[the RPA on a reaction (on r²SCAN's orbitals)] AlGeSe (space group #186): RPA reaction energy for release of solid Se = 1.95 eV per Se atom